| compound | symmetry | system | method | remark | result |
|---|---|---|---|---|---|
| aqueous oxidation of the Si-H bond of Si(OSiH3)3-H (a cluster model of silicon's native oxide) by H2O2 with H3O⁺ | - | stepwise oxidation mechanism, with 3 additional explicit waters, etchant as a preformed complex at 1 M | ωB97M-V/SMD//B3LYP-D4 | this method missed its lab check; the change with temperature is unreliable | largest free energy barrier at 80 °C measured from the reactants or any preceding minimum 133.1 kJ mol⁻¹; base-10 logarithm of the per-bond Eyring rate in s⁻¹ at 80 °C and a pre-associated etchant concentration of 1 mol L⁻¹ -6.8 |
| reaction AlH(EtCp)* → AlH* + (EtCp)* on Al/Co-terminated CoAl(110) | - | - | r2SCAN+rVV10//rev-vdW-DF2 | the same calculation in rev-vdW-DF2 missed its lab check; the energy of spin polarization is rev-vdW-DF2's; no saddle, and the path may rise further; the slab's lower magnetic state isn't used | proposed-path barrier height above the adsorbed initial state 0.93 eV |
| gas-phase ion-pair formation e⁻ + TiCl(OMe) → TiCl⁺ + OCH3⁻ + e⁻ | - | - | r2SCAN-D4//ωB97X-D3(BJ) | not checked against measurements | thermochemical threshold at 0 K 10.47 eV |
| HfZrO4 | Pc | Ga on Hf's site, polar orthorhombic phase, Hf and Zr in alternate (001) planes, charge +1, spin 1, about C1 symmetry, nucleus: O with 1 Hf at 2.02 Å, 1 Zr at 2.12 Å and 1 O at 2.26 Å, 2.86 Å from the atom with the most spin | HSE06 | a lower, rearranged state exists | principal component of A(¹⁷O) with the smallest absolute value 24.6 MHz; ¹⁷O principal hyperfine coupling constant (middle by magnitude) 25.4 MHz; principal component of A(¹⁷O) with the largest absolute value -116 MHz; core contribution to the ¹⁷O Fermi contact term 40.5 MHz |
| H-covered Si(001)-2×1 | - | band of the twist of BH2 bonded to two Si (one mode per cell) at the reacting site after the step BH3(g) + H* → BH2* + H2(g) (at a surface Si atom), 2.4 nm² cell | PBEsol | the product may have lower forms | harmonic wavenumber 642 cm-1 |
| gas-phase reaction Co(acac)(C4H6) → Co(C4H6) + acac | - | C4H6: butadiene, acac: acetylacetonato | PBE0-D3(BJ) | not checked against measurements; a ground state's spin is unsure | bond dissociation enthalpy at 298 K 414.7 kJ mol⁻¹; ΔS of reaction at T = 298 K and p = 1 bar 205 J/(mol K) |
| elementary step CH₃CH* → CH₃* + CH* on NiAl(110) with mixed Al/Ni termination | - | - | harmonic transition-state theory on rev-vdW-DF2 | this method missed its lab check on barriers | log₁₀ of the forward rate constant kf (s⁻¹) at 200 °C 1.8; log₁₀ of the forward rate constant kf (s⁻¹) at 300 °C 3.8; log₁₀ of the forward rate constant kf (s⁻¹) at 400 °C 5.2; log10 of the reverse rate constant in s⁻¹ at 300 °C, per site at unit coverages 3.9 |
| Al₂O₃/Al₀.₂₅Ga₀.₇₅N(0001) stack | - | mean line of the regular Ga atoms inside the Al0.25Ga0.75N in a stack | HSE06 ΔSCF | one small model of the interface; the glass has partly ordered | Ga 2p binding-energy shift from gaseous GaCl₃, with the solid referenced to the VBM of Al₀.₂₅Ga₀.₇₅N and the gas to the vacuum level -11.24 eV |
| baddeleyite (zirconia) | - | point defect Oᵢ, charge 0, on the O site with 3 Zr at 2.05 to 2.16 Å, atom: O with 1 O at 1.48 Å and 3 Zr at 2.17 to 2.30 Å, bonded to the defect's own O | PBEsol ΔSCF on r2SCAN geometries | such values missed their lab check | O 1s binding energy shift with respect to the corresponding site in the pristine bulk 2.61 eV; O 1s XPS chemical shift vs. the mean of all oxygen sites in the defect-free crystal 2.39 eV |
| one La interstitial in hydrogenated amorphous silicon carbide, a-SiC:H, at 42% H | - | charge state +1, EF at midgap, averaged over the lowest-energy site of each cell | HSE06 on r2SCAN geometries | not checked against measurements; the glass is a bond-switching model | solution energy (atomic La reference) -3.42 eV |
| C diffusion in bulk hcp Ru | - | - | PBEsol | the same calculation in r2SCAN missed its lab check | ΔE_sub of C relative to the most stable C state there 2.12 eV; excess energy of C on an interstitial site over the most favorable C configuration there 0.00 eV |
| reduced-density amorphous InGaZnO₄ (ρ = 5.24 g cm⁻³) | - | O atom (bonded to 2 In and 2 Zn; 3.83 Å from the defect) at an O vacancy (charge +2; the missing O was bonded to 2 In and 2 Zn; nearest metals In at 2.0 Å, Zn at 2.2 Å, Zn at 2.3 Å, Ga at 3.4 Å and Ga at 3.8 Å) | HSE06 on r2SCAN geometries | such values missed their lab check; a learned potential made the glass; includes a lasting rearrangement of the glass; the sign means little, as η is near 1 | ¹⁷O quadrupole coupling constant (C_Q) -2.14 MHz |
| O_i in a-In-Ga-Zn-O (In:Ga:Zn = 4:1:1) | - | at a site where it rests at charge 0 as a peroxide ion, with O bonded to In at 2.32 Å, In at 2.35 Å, Zn at 2.49 Å, and O bonded to In at 2.24 Å, In at 2.27 Å, In at 2.62 Å | HISS | a learned potential made the glass; not checked against measurements, and a related check on crystals missed; one site in one model; includes a lasting rearrangement of the glass | (2-/0) thermodynamic transition level below the conduction band edge 1.11 eV; (2-/0) thermodynamic transition level above the valence band edge 2.10 eV |
| CoSi | P213 | free-standing 0.51 nm thick (111) film, 8 atomic layers, unlike faces with the top one Co-terminated and cut 0.71 Å above the next Si layer | r²SCAN | not checked against measurements; magnetic here, unlike the bulk, perhaps spuriously | E − E_bulk per atom at 0 K 0.584 eV/atom; surface excess energy based on nominal area at 0 K 2.25 J m⁻² |
| Bi segregant at the N-terminated Cu(111)/WC-type TaN(0001) coincidence interface | - | on the highest-compression Cu site, 1 solute per 0.66 nm², 4:3 surface-cell ratio, 30° in-plane rotation, TaN under -0.6% and -0.6% strain | r²SCAN | not checked against measurements; an idealized interface, with no sites tried inside the TaN | segregation energy ΔE_seg from a bulk Cu substitutional site (negative if bound) 0.67 eV |
| amorphous In-Zn oxide (In:Zn = 5:1) | - | In atom (bonded to 5 O; 3.72 Å from the defect) at an O vacancy (charge +2; the missing O was bonded to 1 In and 2 Zn; nearest metals In at 2.4 Å, Zn at 2.4 Å, Zn at 2.7 Å, In at 3.6 Å and In at 3.7 Å) | HSE06 on r2SCAN geometries | such values missed their lab check, which had only other elements; a learned potential made the glass | C_Q(¹¹⁵In) 241 MHz |